Simulation summary

At the r²SCAN+U+rVV10 level, AgMn5I12 [C2/m] shows a formation energy per atom of -0.7 eV/atom.
At the r2SCAN level, Mn5Co [P4/mmm] shows a formation energy per atom of -0.1 eV/atom.
According to r2SCAN, Ca6Ga2Sb [Immm] has a formation energy per atom of -0.6 eV/atom.
At the r2SCAN level, Ca2LaRh2 [Immm] shows a formation energy per atom of -0.5 eV/atom.
At the r²SCAN+rVV10 level, C4H10O6Zn [C2/c] shows a formation energy per atom of -0.8 eV/atom.
According to r²SCAN+U, Bi2MnCrO6 [P1] has a formation energy per atom of -1.8 eV/atom.
According to r2SCAN, CrUS3 [Pnma] has a formation energy per atom of -1.5 eV/atom.
At the r²SCAN+rVV10 level, Ta2Se9 [P-1] shows a formation energy per atom of -0.5 eV/atom.
At the r²SCAN+rVV10 level, KAuPTe3 [C2/m] shows a formation energy per atom of -0.3 eV/atom.
At the r2SCAN level, YbTe3O8 [P-1] shows a formation energy per atom of -1.6 eV/atom.
According to r2SCAN, KLi2RhF6 [C2/c] has a formation energy per atom of -2.6 eV/atom.
At the r2SCAN level, AgAu7Ga3 [C2/m] shows a formation energy per atom of -0.1 eV/atom.
At the r2SCAN level, NbRuPd2 [P4/mmm] shows a formation energy per atom of -0.3 eV/atom.
At the r2SCAN level, LuRuGa2 [P21/m] shows a formation energy per atom of -0.6 eV/atom.
At the r2SCAN level, In2AsSe [P4/mmm] shows a formation energy per atom of -0.4 eV/atom.
According to r2SCAN, Ag3Zn7Al [P3m1] has a formation energy per atom of 0.0 eV/atom.
According to r2SCAN, TiTcGa [I4mm] has a formation energy per atom of -0.6 eV/atom.
According to r2SCAN, LuTiGe [P4/nmm] has a formation energy per atom of -0.8 eV/atom.
At the r²SCAN+rVV10 level, Rb5H4Cl [Immm] shows a formation energy per atom of -0.7 eV/atom.
At the r²SCAN+rVV10 level, C20H23N3O6S2 [P1] shows a formation energy per atom of -0.2 eV/atom.
According to r2SCAN, AgAuZn3 [Pnma] has a formation energy per atom of -0.1 eV/atom.
At the r2SCAN level, CaPt4B [P6/mmm] shows a formation energy per atom of -0.7 eV/atom.
According to r2SCAN, KLiCrO4 [Pna21] has a formation energy per atom of -2.2 eV/atom.
At the r²SCAN+rVV10 level, CsZnO [Immm] shows a formation energy per atom of -1.2 eV/atom.
At the r2SCAN level, La4InAl [C2/m] shows a formation energy per atom of -0.4 eV/atom.
At the r²SCAN+U level, Na5Cr(PO4)2F2 [P-3] shows a formation energy per atom of -2.6 eV/atom.
According to r²SCAN+rVV10, NaGaPo2 [I4/mcm] has a formation energy per atom of -0.5 eV/atom.
At the r2SCAN level, Rb2CoNp3O12 [R-3m] shows a formation energy per atom of -2.5 eV/atom.
According to r2SCAN, ScZr2Au6 [C2/m] has a formation energy per atom of -0.7 eV/atom.
At the r²SCAN+rVV10 level, SiSe2F5 [C2/m] shows a formation energy per atom of -2.4 eV/atom.
According to r2SCAN, LaCoIrGe2 [I-4m2] has a formation energy per atom of -0.7 eV/atom.
At the r2SCAN level, Na4Sc3VSe8 [R-3m] shows a formation energy per atom of -1.7 eV/atom.